Calculated properties

formula	space group	method	remark	heat of formation [eV/atom]
TiPt$_2$S$_2$Se$_4$	P3m1, trigonal	vdW-DF3-opt1	doubtful: it includes the strain energy of another functional's geometry	-0.71
SrAgAs	Immm	PET-MAD-S 1.6 (machine-learned potential)	-	-0.78
ZnCu$_2$Al$_2$Se$_6$	P1, triclinic	r²SCAN	-	-0.64
NiInSn	F$\bar{4}$3m, cubic	PET-OMat-S (machine-learned potential)	-	-0.19